First-principles data

Crystal, Symmetry, Method, Calculated band gap [eV]
lead sulfocyanate (Pb(SCN)2), "C2/c, no. 15", r2SCAN+rVV10, 2.86
β-strontium carbodiimide, -, PBEsol, 3.18
CaEuSnCl6, "P312, no. 149", r2SCAN+rVV10, 0.94
NaAlSeS, "C2/c, no. 15", r²SCAN, 3.01